Simulation summary

At the r2SCAN level, Sr2Pd3ZnAlGa3 [Cm, No. 8] shows a density of states within about 0.4 eV of the Fermi level of 0.490 states/eV per atom and an energy of mixing from Sr2Pd3ZnGa4 and Sr2Pd3ZnAl4 in the P-4m2 structure of -0.420 meV/atom.